According to ωB97X-D3(BJ), gaseous MoS3⁻ (doublet, anion of: molybdenum trisulfide) has a zero point energy (ZPE) of 0.125 eV.

According to PBE0-D3(BJ)//ωB97X-D3(BJ), the gas-phase reaction e + TaClBr4 → TaBr4 + Cl⁺ + 2e (remark: not checked against measurements) has a minimum energy thermochemically required for the reaction at 0 K of 16.52 eV.

According to HSE06, Hf_{Al} in 2H-AlN (defect charge of +1) has a Hf self-force constant along the softest principal axis of 27.8 eV/Å², an intermediate principal on-site spring constant k_mid of hafnium of 35.8 eV/Å² and an on-site force constant of Hf along the stiffest direction of 35.8 eV/Å².

According to r²SCAN+rVV10, the surface of polar Pca21 ZrO2 cut parallel to the (010) plane (polar axis c, with water at a chemical potential of -1.5 eV from a free molecule's energy at 0 K, lowest termination found) (remark: this method missed its lab check) has a surface energy of 1.67 J/m².

According to RPBE on r²SCAN geometries, Mg_{Ru} in cubic Ru-Al compound RuAl (Pm-3m) (Δμ_i ≤ 0 and vacancy E_f ≥ 0 as the only bounds on the rich limits, no limits from other compounds) (remark: not checked against measurements) has a solution energy of Mg under Ru-rich conditions, relative to bulk Mg of 0.79 eV and a solution energy of Mg under Al-rich conditions, relative to bulk Mg of -0.48 eV.

According to r²SCAN with HSE06 band edges, F_{i} in α-Ga2O3 (R-3c) (μ_i = μ_i(pure element) for every species) (remark: a lower state may be missing; not checked against measurements) has a defect formation enthalpy with the Fermi energy at midgap of 1.44 eV and a most stable charge state with the Fermi level at midgap of 1 e.

According to r²SCAN with half a core hole, an O atom (neighbours Ga at 1.85 Å (which has 4 O), Ga at 1.85 Å (4 O), In at 2.21 Å (6 O)) in amorphous phase of In-Ga-Zn-O with 4:2:3 cation stoichiometry (quenched structure 2, no defects, broadening of 1 eV, energy axis shifted so the ZnO peak matches experiment) (remark: such values missed their lab check; a learned potential made the glass) has an O K-edge absorption threshold (taken at a cross-section of 0.25 Mb) of 532.56 eV, an O K-edge absorption centroid position in the 528–548 eV window of 539.12 eV, an energy of the 1st of 3 peaks in the oxygen K-edge X-ray absorption spectrum of 535.5 eV, an E_peak (O K-edge XAS, 2nd of 3 peaks) of 538.8 eV and an O K-edge XANES peak position (peak 3 of 3) of 546.2 eV.

According to HSE06-D3(BJ)//r²SCAN+rVV10, the etch step (*N)2(*NH)SiF + H2O(g) → (*N)2SiF(OH)···*NH2 (H2O adding across the Si-N back bond (to *NH)) on β-Si3N4(0001) surface with 6.0 F atoms and 6.0 NH groups per nm² (in-plane cell area of 1.50 nm²) (remark: not checked against measurements) has an E_ads = E(surface + reactant) − E(surface) − E(reactant) of -0.39 eV and a reaction energy from separated reactants to product of 0.68 eV.

At the RPBE//rev-vdW-DF2 level, the elementary step MoCl2* → MoCl* + Cl* on N-covered Mo(110) with 7.1 preadsorbed N atoms per nm² (A = 1.12 nm²) (remark: the saddle has no imaginary mode on a rigid slab; the layer rearranges into a higher form than its reference, and a lower one may exist) shows a difference in gas-referenced transition-state energy between the covered and clean surfaces (covered − clean) of 0.35 eV.

At the CCSD(T)//ωB97X-D3(BJ) level, the gas-phase dissociative ionization e⁻ + MoFCl3 → MoFCl2⁺ + Cl + 2 e⁻ (remark: not checked against measurements) shows a minimum energy thermochemically required for the reaction at 0 K of 12.41 eV.

According to rev-vdW-DF2, the surface reaction Ru(CO)2_ads → Ru(CO)_ads + CO_ads over Ru(0001) has a Ru-O bond length in the transition state (breaking bond) of 3.27 angstrom, a magnitude of the imaginary vibrational wavenumber at the saddle point, slab kept rigid of 42 cm⁻¹, a net charge on the adsorbate at the saddle point (Bader partitioning) of -0.60 e and a ΔZPE‡ (forward) of -0.01 eV.

At the r²SCAN level, a free-standing 0.59 nm diameter [111] nanowire of PtAl (P213) (16 atoms per repeat, as Al8Pt8, 300 K, current along the wire) (remark: not checked against measurements; partly reconstructed from the ideal cut) shows a ballistic conductance of 0.960 G₀, a ballistic conductance per unit area of 0.271 ×10¹⁵ S/m², a ratio of ballistic conductance per cross-sectional area to that of the bulk of 1.34 and a CRTA conductivity divided by the bulk value at identical τ of 0.620.